SiSeS (I2_12_12_1) was studied in PBEsol+D3(BJ), where its energy of mixing from SiS2 and SiSe2 in the I-42d structure equals 6.080 meV/atom.